Computed values

Calculations on a sheet of ZnTiAs2S8 [C2, #5] (1 layer thick) with rev-vdW-DF2 yield a formation energy from the elements of -0.40 eV atom⁻¹.